DFT-HSE06 run on c-Si, substitutional Be atom, charge -1, spin 1/2, about C3v symmetry, nucleus: Si with 4 Si at 2.36 to 2.37 Å, 3.93 Å from the atom with the most spin, mean of 3 alike (remark: probably depends on the cell's size; the isotropic part lacks core polarization) finished: ²⁹Si HFC Axx (principal value of smallest magnitude) = -3.48 MHz, intermediate-magnitude principal value of the ²⁹Si hyperfine tensor = -3.72 MHz, ²⁹Si principal hyperfine coupling constant of largest magnitude = -16.6 MHz